First-principles data

Crystal & Symmetry & Theory & Remark & Heat of formation [eV/atom] \\
\hline
N$_3$Nb$_2$Ta & No. 187 & PET-OMat-S (machine-learned potential) & - & -1.17 \\
S$_2$Se$_2$TaW & No. 156 & DFT (LDA) & doubtful: it includes the strain energy of another functional's geometry & -0.90 \\
O$_8$Si$_2$SnZr & No. 119 & SevenNet-l3i5 (machine-learned potential) & - & -2.57 \\
B$_2$NP & No. 115 & DFT-PBE & - & -0.27 \\